Computed values

Calculations on Pt2Al (space group P6_3/mmc) with vdW-DF yield an average DOS within approximately ±0.2 eV of the Fermi level of 0.298 states/eV per atom.

Calculations on a 2D sheet of Hf2SSe3 with DFT (PBEsol) yield a calculated smallest direct gap of 0.670 eV.

Calculations on HfNb4N5 (space group I4/mmm) with MACE-MPA-0 (machine-learned potential) yield a lowest zone-center optical phonon frequency (negative if imaginary) of 63.10 cm⁻¹.

With HSE06@PBE, we obtain for a 2D sheet of Mo2Te3S a calculated smallest direct gap of 1.530 eV.

With PET-OMat-S (machine-learned potential), we obtain for α-NiS (space group P63/mmc) a lowest zone-center optical phonon frequency (negative if imaginary) of 99.97 cm⁻¹.

Experiment gives NaI (Fm-3m) a band gap of 5.8 eV. Calculations on NaI (space group Fm-3m) with PBEsol0 yield a calculated smallest direct gap of 5.146 eV.

Calculations on Na3ScF2Cl4 (space group I4/mmm) with PBE0 (remark: doubtful: the step to a band edge, which was taken from another method's bands, may not hold here) yield a calculated Eg of 6.5 eV.

Calculations on BaCaHf2O6 (space group P4/mmm) with HSE06@PBE yield a calculated smallest direct gap of 5.763 eV.